Calculated properties

Within r2SCAN, LiSi₃B₂ (Cm, No. 8) is found to have a G of 54 GPa and a Young's modulus of elasticity of 139 GPa.